the tin silicide Sn3Si5 (Pm) was studied in GFN1-xTB (tight binding) (remark: without LO-TO splitting), where its top optical phonon equals 493 cm⁻¹.
Within MACE-MPA-0 (machine-learned potential), Ni3Fe intermetallic (I4/mmm) (+1.5% uniaxial strain parallel to [110]) is found to have an energy relative to the unstrained cell of 2.002 meV/atom and a uniaxial stress, positive in tension of 3.717 GPa.